DFT results

1. InGaZnO4 (amorphous, low density, 4.75 g/cm³), In atom (bonded to 5 O and 1 H; to 6 O without the defect; 2.03 Å from the defect) at an O vacancy holding one H (charge +1; as H on metal; the missing O was bonded to 3 In; nearest metals In at 2.0 Å, In at 2.2 Å, In at 2.3 Å, Ga at 3.2 Å and Zn at 3.6 Å): DFT-r2SCAN (remark: such values missed their lab check, which had only other elements; a learned potential made the glass) ¹¹⁵In NQCC (C_Q) 207 MHz, η (EFG) 0.85